[r2SCAN+rVV10] 3R-MoS2 [R3m], Rh on Mo's site (remark: this charge state isn't settled): Q_Bader(Rh), q = +1 = 0.44 e, Q_Bader(Rh), q = 0 = 0.38 e, Q_Bader(Rh), q = -1 = 0.37 e